{"formula": "Pt2Ni2Cu5Al", "sg": "C2", "case": "(100) face, 4.2 Å thick film", "xc": "r2SCAN+rVV10", "work function [eV]": 5.1}
{"formula": "TiTaNb2C3", "sg": "R3m", "case": "(11-20) face, 7.8 Å thick film", "xc": "r2SCAN+SOC", "work function [eV]": 3.6}
{"formula": "Ba2Zn", "sg": "I4/mmm", "case": "(110) surface, 5.7 Å film", "xc": "HSE06", "work function [eV]": 2.4}
{"formula": "CoV", "sg": "Pm-3m", "case": "(110) face, 10.1 Å thick film", "xc": "optB88-vdW", "work function [eV]": 4.4}
{"formula": "L12 TiIr3", "sg": "Pm-3m", "case": "(311) surface, 6.9 Å film", "xc": "r2SCAN", "work function [eV]": 4.6}
{"formula": "TiPdIn", "sg": "P63/mmc", "case": "(10-10) face, 8.0 Å thick film", "xc": "r2SCAN", "work function [eV]": 4.8}
{"formula": "Rh2CuAl8", "sg": "C2/m", "case": "(010) surface, 6.8 Å film", "xc": "r2SCAN+SOC", "work function [eV]": 4.4}
{"formula": "LaIrRhAs2", "sg": "P4/nmm", "case": "(100) face, 6.5 Å thick film", "xc": "HSE06", "work function [eV]": 3.9}
{"formula": "Mn3Sb", "case": "(111) film, about 9 Å thick, with Fe for the outermost Mn", "xc": "r2SCAN", "work function [eV]": 4.4}
{"formula": "Ta3C2", "sg": "R-3m", "case": "(11-20) surface, 10.9 Å film", "xc": "SCAN+rVV10", "work function [eV]": 3.8}
{"formula": "calcium iridate", "sg": "R-3", "case": "(0001) face, 4.8 Å thick film", "xc": "PBEsol", "work function [eV]": 1.7}
{"formula": "MgYHgTl", "sg": "F-43m", "case": "(110) face, 15.3 Å thick film", "xc": "HISS+SOC", "work function [eV]": 4.0}